Simulation summary

According to SCAN, HfFe6Ge6 (P6/mmm) (-0.8% biaxial strain in the (10-10) plane) has a net magnetic moment μ of 1.01 μB/atom.

At the optB88-vdW level, cubic Nb4V4Ru4Al3Ga (P-43m, #215) (on the lattice of Nb4Mn4Ru4Al3Ga) shows a net magnetic moment μ of 0.68 μB/atom.

At the mBEEF level, cubic Mn3Ge (Pm-3m, #221) shows a net magnetic moment μ of 1.77 μB/atom. Experimentally, Mn3Ge (D0_22, I4/mmm) has a saturation moment per atom of 0.23 μB (298 K, composition Mn3.4Ge).

At the HSE06 level, orthorhombic Mn2Fe5Pd (Imm2, #44) (remark: not the ground state; doubtful: the cells may be in different spin or electronic states, so their differences needn't come from the stated change) shows a net magnetic moment μ of 1.89 μB/atom.

According to WC, cubic Cs2LiMnCl6 (Fm-3m, #225) has a net magnetic moment μ of 0.40 μB/atom.

At the HISS level, tetragonal Sc4TiCd5 (P4/mmm, #123) (+1% biaxial strain in the (110) plane, other dimensions held) shows a net magnetic moment μ of 0.14 μB/atom.

At the PBEsol level, tetragonal Fe2CrCSn (P4/mmm, #123) (+2% biaxial strain in the (001) plane) shows a net magnetic moment μ of 0.77 μB/atom.

According to PBEsol, tetragonal FePt3 (I4/mmm, #139) (remark: not the ground state) has a net magnetic moment μ of 0.00 μB/atom. Measurements on FePt3 (disordered fcc, Fm-3m) find a saturation moment per atom of 1 μB (disordered by cold working, low temperature).

According to revTPSS, tetragonal ZrVNi2Si4 (P4mm, #99) has a net magnetic moment μ of 0.11 μB/atom.

At the r2SCAN level, trigonal VHfS2Se2 (P-3m1, #164) shows a net magnetic moment μ of 0.18 μB/atom.

According to r2SCAN, trigonal CoTi2Cu2 (P-3m1, #164) has a net magnetic moment μ of 0.34 μB/atom.

According to HSE06, NaMnSi2O6 pyroxene (spins ferromagnetic) has a net magnetic moment μ of 0.40 μB/atom.